Calculated properties

[HSE06 (relaxed in HSE06)] interstitial H in amorphous In-Ga-Zn oxide (In:Ga:Zn = 5:1:3), 21 sampled sites that can trap electrons, Fermi level at the conduction band minimum (remark: a learned potential made the glass): share of sites whose stable charge is +1 = 100 %
[hybrid DFT (HSE06)] interstitial H in a-InGaZnO4 at a reduced density of 5.24 g/cm³, E_F = E_C, 32 sampled sites capable of trapping electrons (remark: a learned potential made the glass): share of sites whose stable charge is +1 = 94 %, share of sites whose stable charge is -1 = 6 %